Computed values

hexagonal lanthanum oxide, Bi_La defect, net spin 1 μB at charge +1 and 0 μB at charge 0
functional: DD-r2SCAN
remark: one charge is never the lowest (negative U); the host also self-traps holes; from an extrapolated curve; such barriers missed their lab check, and real ones can be far lower
classical barrier to hole trapping by the defect in charge state 0, from configuration-coordinate curves: 0.08 eV

the reaction HCOOH* → COOH* + H* on Rh(111) precovered with 1.3 (Cp) per nm², 1.57 nm² cell
functional: r2SCAN+rVV10//rev-vdW-DF2
remark: the same calculation in rev-vdW-DF2 missed its lab check on clean surfaces' barriers; the slab's lower magnetic state isn't used
activation energy from the adsorbed reactant: 0.25 eV
reverse activation energy relative to the separately adsorbed products: 1.14 eV

non-crystalline Nb₂O₅, reaction Nb-O + CH3OH → Nb-OCH3 + H-O of one molecule with one Nb-O bond, at one 2.05 Å bond picked as typical, with the attacked Nb bonded to 7 O, and the leaving O to 2 Nb at an angle of 110° to the bond
functional: PBE0-D3(BJ) on r2SCAN+rVV10 geometries
remark: barely checked against measurements; a learned potential made the glass; other bonds change too; probably about 0.2 eV too low, to judge by coupled cluster on molecules; the search is unsure in glasses with a metal; includes the molecule's move from another atom, where it may react more easily; the attacked bond doesn't fully break
activation energy relative to the molecule's lowest-energy state next to the bond: 1.37 eV

GaAlAs₂ (space group P-4m2) with 12.5% of the Ga atoms replaced by Cd (1.4×10²¹ cm⁻³), ordered alloy, periodic array of neutral dopants, at the undoped r2SCAN lattice, no spin-orbit coupling
functional: LAK on r2SCAN geometries
remark: the same calculation in HSE06 missed its lab check; the mass is rough, as the band is strongly mixed
hole optical mass: 0.564 mₑ
Drude plasma frequency: 1.83 eV

La₃Cd₂As₆ [C2/m], r2SCAN structure, axes b < c < a
functional: HSE06
average Fermi velocity: 14.0 ×10⁵ m/s

LaCl₃(101̄0), reaction La* + Cl* + H2O(g) → La(OH)* + HCl(g) at a top La atom (originally bonded to 8 Cl), 1.96 nm² cell
functional: r2SCAN+rVV10
remark: not checked against measurements
ΔE_rxn for the ligand-uptake step: 0.35 eV

zinc-blende gallium arsenide, Au_Ga defect, charge +1, spin 3/2, about C3v symmetry, nucleus: As with 4 Ga at 2.45 to 2.46 Å, 6.17 Å from the atom with the most spin, mean of 3 alike
functional: HSE06
remark: the ground state is unsure; the isotropic part lacks core polarization; in a test radical the isotropic part was over 25% off the all-electron value
⁷⁵As isotropic hyperfine coupling constant a_iso: 9.01 MHz
⁷⁵As anisotropic hyperfine constant b (A∥ = a + 2b): 4.91 MHz

reaction cyclo[C(CH3)N(CH3)SiHN(CH3)]* → SiHN(C(CH3)(NCH3))(CH3)* on Ni/Si-terminated NiSi(010) (axes b < a < c)
functional: optB88-vdW//rev-vdW-DF2
remark: the same calculation in rev-vdW-DF2 missed its lab check
activation energy from the adsorbed reactant: 0.10 eV